amorphous SiO2 with 4.1 OH per nm², reaction O-H* + RuCp2 → O-Ru(C5H5)* + CpH (RuCp2 = bis(cyclopentadienyl)ruthenium) at a full inhibitor layer of acetic acid (bound by AcOH + OH* → C2H3O2* + H2O; 3.4 per nm²), less one molecule per cell,, 1.45 nm² cell, gas at 10 Pa
functional: transition-state theory on rev-vdW-DF2//r2SCAN+rVV10
remark: not checked against measurements; one patch of a glass that a learned potential made; the slab has a lower form; with estimated vibrations
Arrhenius E_a of the reaction from the adsorbed state at 250 °C: 2.13 eV
base-10 logarithm of the unimolecular rate constant from the adsorbed state in s⁻¹ at 250 °C: -9.0
log10 of the rate constant of the reverse reaction in s⁻¹ at 250 °C: 3.5
Arrhenius activation energy for desorption of the gaseous product at 250 °C: 1.11 eV
decadic logarithm of the rate constant for release of the gaseous product from the surface in s⁻¹ at 250 °C: 7.3
lg of the reactive collision probability at the surface at 250 °C: -21.1